First-principles data

Crystal & Space group & Case & Method & Remark & Result \\
\hline
C$_{10}$H$_{10}$Cl$_4$N$_2$Zn & P2$_1$/c & - & r2SCAN+D3(BJ)-ATM & doubtful & hole effective mass m$_h$* harmonically averaged over directions 4.404 mₑ \\
Be3HgSe4 & P-43m & - & HSE06 & - & E$_f$ -0.69 eV per atom \\
BeHg$_4$Te$_5$ & I$\bar{4}$ & - & r²SCAN & - & cell volume per atom 32.4 Å³/atom \\
LiZrIrSn & F-43m & - & mTASK & - & hole effective mass m$_h$* harmonically averaged over directions 0.594 mₑ \\
MgPt$_4$PdSb & P4/mmm & (001)-plane biaxial strain: -1.5% & PBEsol & - & cell volume per atom 16.4 Å³/atom \\
Ru$_4$CoCu$_3$Al$_8$ & Amm2 & - & PET-OMat-S (machine-learned potential) & - & cell volume per atom 13.3 Å³/atom \\
Zr3TiS8 & Cmmm & - & PBE0 & - & calculated direct gap E$_g$,dir 1.719 eV \\
Mn$_3$Si & Pm$\bar{3}$n & - & PBEsol & doubtful & Hill-averaged shear modulus G$_H$ 112.0 GPa; E$_{VRH}$ 295.2 GPa; C$_{12}$ 181.7 GPa; ν$_{VRH}$ 0.318; polycrystalline longitudinal sound velocity 7.501 km/s; S-wave velocity of the polycrystalline material 3.872 km/s \\
BaMn$_3$O$_4$ & Cmmm & using the BaCu$_3$O$_4$ cell parameters & EV93 & - & density of states N(E) averaged over approximately E$_F$ ± 0.2 eV 0.381 states/eV per atom; spin polarization near E$_F$ -45.05 %; highest spin magnetic moment among all atomic sites 3.570 Bohr magnetons \\
TiTa$_2$NiSi$_4$ & Pmm2 & under 1.5 GPa & BEEF-vdW & - & density of states N(E) averaged over approximately E$_F$ ± 0.2 eV 0.656 states/eV per atom \\
TaHf6 & I4/mmm & - & PET-MAD-S 1.6 (machine-learned potential) & - & minimum optical phonon frequency ω$_{min}$ at the Γ point (imaginary modes negative) 47.69 cm^-1 \\
AgHF2 & P63/mmc & +1.6% biaxial strain in the (0001) plane & MS1 & doubtful & hole effective mass m$_h$* harmonically averaged over directions 5.116 mₑ \\
NiCu$_4$Al$_2$ & R$\bar{3}$m & +0.8% [11$\bar{2}$0] uniaxial strain & HSE06 & - & density of states N(E) averaged over approximately E$_F$ ± 0.2 eV 0.251 states/eV per atom \\
KU$_2$Te$_6$ & Immm & - & MS-B86bl & - & net spin moment 0.45 Bohr magnetons per atom \\
Cr3Si-type Nb$_3$Al & - & under 3 GPa & r2SCAN+SOC & - & cell volume per atom 17.1 Å³/atom \\
BaHOBr & P6$_3$mc & - & MACE-MPA-0 (machine-learned potential) & - & bulk modulus 29 GPa \\
Pb$_3$Se$_4$ & Pbam & - & PBEsol & - & a-axis length 7.801 angstrom; lattice constant b 11.62 angstrom; unit-cell edge length c 4.317 angstrom; mass density 7.957 g/cc; mean nearest-neighbor separation 2.880 angstrom \\
SrNbF$_6$ & Fm$\bar{3}$m & - & PET-MAD-S 1.6 (machine-learned potential) & without LO-TO splitting & top zone-centre optical mode 608 cm^-1 \\
Au2CuAs & P4/mmm & - & PBEsol & without LO-TO splitting & top zone-centre optical mode 195 cm^-1 \\
PbMoSe$_4$ & P$\bar{1}$ & - & PBEsol & - & bulk modulus 38 GPa \\
BaNbB$_4$ & P6/mmm & - & PBEsol & - & bulk modulus 172 GPa \\
InBP$_2$ & P3m1 & - & SCAN+rVV10 & doubtful: it includes the strain energy of another functional's geometry & E$_f$ 0.09 eV per atom \\
Zr2WTiTe8 & C2/m & - & LDA & - & calculated band gap E$_g$ 0.00 eV \\
Mg2Hf2Nb & I4/mmm & - & PET-OMat-S (machine-learned potential) & doubtful: it relaxed to a cell whose proportions differ from the given one's by over 8% & C$_{11}$ 113.1 GPa; C$_{12}$ 26.42 GPa; C$_{13}$ 57.07 GPa; C$_{33}$ 80.67 GPa; C$_{44}$ 50.12 GPa \\